gallium dangling bond back-bonded to three nitrogen atoms near the interface of SiO2 on polar GaN faces, 0.7 Å into the GaN from interface 1, the Ga face, (0001), of GaN against SiO2, total charge 0, reaction: among the atoms of Ga-H + HCl, a step that breaks Ga-H and O-H and forms Ga-Cl and H-H | HSE06 hybrid DFT (remark: one path at one site in one model; a more direct path may be much lower; not checked against measurements) | transition-state energy relative to the isolated neutral passivated site and gas-phase HCl 0.26 eV